Computed values

According to DFT (PBEsol), tetragonal Co₂RhIrMo₄ in No. 129 (superlattice, 2/2 stacking) has a ΔEf of -0.12 eV/atom.